With HSE06 without dispersion (on r2SCAN+rVV10's structures), we obtain for ZrGeTe4 (#36) (scheme: MBD-FI, parts: layers) a HSE06 exfoliation energy without dispersion correction of 1.2 meV/Å^2.
With HSE06 without dispersion (on r2SCAN+D4's structures), we obtain for LiAgCl4 (C2/c) (scheme: MBD-FI, parts: layers) a HSE06 exfoliation energy without dispersion correction of -1.9 meV/Å^2.
Calculations on NbTe2 (P-6m2) (scheme: MBD-FI, parts: layers) with the tool for HSE06 with many-body dispersion yield a HSE06 exfoliation energy without dispersion correction of 3.7 meV/Å^2.
With HSE06 without dispersion (on r2SCAN+rVV10's structures), we obtain for Nb3Te4S2 (#12) (scheme: MBD-FI, parts: layers) a HSE06 exfoliation energy without dispersion correction of 2.5 meV/Å^2.
Calculations on HfTe5 (#63) (scheme: MBD-FI, parts: layers) with HSE06 without dispersion (on r2SCAN+D4's structures) yield a HSE06 exfoliation energy without dispersion correction of 0.5 meV/Å^2.
With HSE06 without dispersion (on r2SCAN+rVV10's structures), we obtain for Ga2CrTe4 (#164) (scheme: MBD-FI, parts: layers) a HSE06 exfoliation energy without dispersion correction of -0.9 meV/Å^2.
Calculations on Sb2Se2S (R-3m) (scheme: MBD-FI, parts: layers) with HSE06 without dispersion (on r2SCAN+D4's structures) yield a HSE06 exfoliation energy without dispersion correction of -0.5 meV/Å^2.
With HSE06 without dispersion (on r2SCAN+rVV10's structures), we obtain for CoGa2Se4 (P-3m1) (scheme: MBD-FI, parts: layers) a HSE06 exfoliation energy without dispersion correction of -3.0 meV/Å^2.
Calculations on CrSe2 (P-3m1) (scheme: MBD-FI, parts: layers) with HSE06 without dispersion (on r2SCAN+rVV10's structures) yield a HSE06 exfoliation energy without dispersion correction of 5.2 meV/Å^2.
With HSE06 without dispersion (on r2SCAN+rVV10's structures), we obtain for CrGeTe3 (#148) (scheme: MBD-FI, parts: layers) a HSE06 exfoliation energy without dispersion correction of -0.6 meV/Å^2.
Calculations on SbSe (#64) (scheme: MBD-FI, parts: layers) with HSE06 without dispersion (on r2SCAN+D4's structures) yield a HSE06 exfoliation energy without dispersion correction of 9.0 meV/Å^2.
With HSE06 without dispersion (on r2SCAN+D4's structures), we obtain for ZnN2H4Te (#4) (scheme: MBD-FI, parts: layers) a HSE06 exfoliation energy without dispersion correction of 8.3 meV/Å^2.
With HSE06 without dispersion (on r2SCAN+rVV10's structures), we obtain for Pb2Mn3O8 (#12) (scheme: MBD-FI, parts: layers) a HSE06 exfoliation energy without dispersion correction of 2.0 meV/Å^2.